Computed values

crystal; space group; theory; cell volume per atom [Å³/atom]
MgNaBN2; I-4m2; r²SCAN; 14.7